We ran CHGNet 0.3.0 (machine-learned potential) on Sc2InN3 in C2/c and found that its volume per atom is 12.0 Å3/atom.

We ran HISS on the (001) surface plane of YFeF6 in Fm-3m (12.3 Å thick film) and found that its ionization potential (IP) is 10.45 eV.